First-principles data

Within r2SCAN with HSE06 band edges + a polaron self-interaction correction, Ca(Si) in alpha-Si₃N₄ (P31c) (on the 6c site with 4 N neighbours at a mean 1.74 Å, with the pure elements as reservoirs) (remark: not converged with the cell's size; not checked against measurements) is found to have a formation energy with the Fermi level at midgap of 3.31 eV and a thermodynamically stable charge state at E_F = E_VBM + E_g/2 of -1 e.
Within rev-vdW-DF2, NH₃* -> NH₂* + H* on RhSi(011) with the MnP structure, Si-terminated, in the b < a < c setting (remark: not checked against measurements) is found to have a ΔE_r (each adsorbed species calculated separately) of -0.02 eV.
Within DFT-r2SCAN, a W atom (bonded to 1 O at 2.10 Å, 8 W at 2.52 to 3.20 Å and 1 Hf at 2.92 Å; 0.3 Å into the electrode from the electrode's outer plane) in a stack of W(110)/a-HfO₂/W(110) stack with 6.2 extra O atoms per nm² (remark: one small model of the interface; the stack has a lower, rebuilt form) is found to have a ground-state net Bader charge on the tungsten atom of 0.13 e.
BH₃_ads on nickel (111) was studied in RPBE//rev-vdW-DF2 (remark: the same calculation in rev-vdW-DF2 missed its lab check on binding energies), where its adsorption Gibbs free energy ΔG_ads(T, p) at T = 200 °C and p = 10 Pa, harmonic approximation equals -0.47 eV, its adsorption Gibbs free energy ΔG_ads(T, p) at T = 300 °C and p = 10 Pa, harmonic approximation equals -0.22 eV and its adsorption Gibbs free energy ΔG_ads(T, p) at T = 400 °C and p = 10 Pa, harmonic approximation equals 0.02 eV.
wurtzite AlN with Si on 8.33% of the cation sites and C on 8.33% of the anion sites (stress-free, one quasi-random Al44Si4C4N44 cell, single domain) was studied in DFT-HSE06 (remark: not checked against measurements), where its e33 equals 1.56 C/m², its e31 equals -0.60 C/m², its e15 equals -0.30 C/m² and its clamped-film piezoelectric coefficient e31,f equals -1.04 C/m².
An H atom (neighbours Zn at 1.76 Å (which has 4 O); nearest O at 2.49 and 2.56 Å) with the most spin in its sphere at interstitial H (charge 0; as H on metal; nearest metals Zn at 1.8 Å, In at 2.7 Å, In at 3.0 Å, Zn at 3.4 Å and Zn at 3.5 Å) in low-density a-InGaZnO₄ (ρ = 5.24 g/cm³) was studied in DFT-r2SCAN (remark: a learned potential made the glass; this form is never the stable one in HSE06), where its isotropic hyperfine coupling a_iso(¹H) equals 1078 MHz, its smallest-magnitude eigenvalue of the ¹H hyperfine matrix equals 1075 MHz, its ¹H A-tensor principal value (middle by absolute value) equals 1078 MHz and its ¹H hyperfine interaction along the principal axis of strongest coupling equals 1080 MHz.
Brittle cleavage along a (100) sheet of Ge solutes occupying Si lattice sites in Si (Fd3̄m) (1.69 Ge per nm² or 1 per 4 primitive cells of the plane, neutral cell, cut between atomic planes 1.36 Å apart) was studied in DFT-r2SCAN, where its maximum atomic moment m_max in the large-separation limit of rigid cleavage equals 0.10 μB.
Within r2SCAN+rVV10, H2 adsorbed on amorphous TiO2 with 4.1 OH per nm², carrying the product of O-H* + MoF6 → O-MoF5* + HF (with that O pulled off the surface in the product's settled form) (1.46 nm² cell) (remark: one patch of a glass that a learned potential made; the precursor's own reaction is doubtful; the reference surface relaxed to a lower form) is found to have an adsorption-induced dipole moment per cell, positive if its positive end points away from the surface of 0.00 e Å, a zero-point energy correction to the adsorption energy of 0.03 eV and a harmonic entropy change of adsorption, ΔS_ads(250 °C, 1 bar) of -48 J/(mol K).
Within r2SCAN-D4/SMD//B3LYP-D4 with no outer waters, the aqueous half-reaction [RuF2(OH)3(H2O)]⁻ + H⁺ + e⁻ ⇌ [RuF2(OH)2(H2O)2]⁻ (remark: the same calculation in ωB97M-V/SMD missed its lab check; the method's mean absolute error on like measurements is 0.26 V) is found to have a standard-state reduction potential referenced to SHE of -0.31 V.
Within optB88-vdW//PBE0-D3(BJ), the gas-phase reaction BH2Br → BH2 + Br (remark: not checked against measurements) is found to have a ΔH_rxn at 298 K of 436.9 kJ/mol.
a vacant Si site near the SiO₂/4H-SiC interface, SiO₂ on both polar faces (0.7 Å into the 4H-SiC from interface 1, the Si face, (0001), of 4H-SiC against SiO2, at a site bonded to 3 C + 1 O) was studied in DFT-HSE06 (remark: one site in one model; the defect moves or rebonds away from this site), where its net magnetic moment (spin only) in charge state 0 equals 0.00 μB and its shortest C–C internuclear distance across the vacancy with defect charge q = 0 equals 1.59 Å.
gaseous Si(vinyl)4 was studied in PBE0-D3(BJ), where its R(Si-C), central atom-ligand equals 1.865 Å, its partial charge on the central Si from IAO population analysis equals 1.12 e and its q(Si) of the central atom from Bader analysis equals 2.86 e.